{"compound": "electron-induced loss of a singly charged iodine cation from gas-phase PO2I leaving neutral PO2 and 2 free electrons", "method": "ωB97M-V//ωB97X-D3(BJ)", "remark": "not checked against measurements", "thermochemical threshold energy at 0 K [eV]": 12.43}